compound & space group & functional & remark & result \\
\hline
In$_2$BiTe & R$\bar{3}$m & r²SCAN+rVV10, for the best-conducting or the mean polarisation & above a zero of ε1 at 1.25 eV that is too damped to count & E$_{pl}$ of the lowest plasmon mode (best-conducting or average polarization) 13.63 eV \\
Cu$_2$InGaTe$_4$ & I$\bar{4}$ & r²SCAN's bands fitted to HSE06's (with spin-orbit coupling) & - & band-gap energy of the bands employed, from HSE06 with spin-orbit coupling (SOC) 1.19 eV \\